Computed values

Compound & Case & Functional & Remark & 0/-1 trap level above the Si$_{0.5}$Ge$_{0.5}$ valence band edge [eV] & Thermodynamic transition level (0/-1), energy below the conduction band edge of Si$_{0.5}$Ge$_{0.5}$ [eV] & Thermodynamic transition level ε(0/-1) relative to the valence band maximum of amorphous SiO$_2$ [eV] & Thermodynamic transition level (0/-1), energy below the conduction band minimum of amorphous SiO$_2$ [eV] & -1/-2 trap level above the Si$_{0.5}$Ge$_{0.5}$ valence band edge [eV] & Thermodynamic transition level (-1/-2), energy below the conduction band edge of Si$_{0.5}$Ge$_{0.5}$ [eV] \\
\hline
Si vacancy near the SiO$_2$/Si$_{0.5}$Ge$_{0.5}$(001) interface (Si$_{0.5}$Ge$_{0.5}$ strained to Si) & 0.6 Å into the amorphous SiO2 from interface 1, at a site bonded to 1 Ge + 2 O + 1 Si & HSE06 & one site in one model; its rebonding leaves an atom further out short of a bond; not converged with the cell's size; this method missed its lab check & 0.06 & 0.68 & 4.09 & 3.38 & 0.63 & 0.11 \\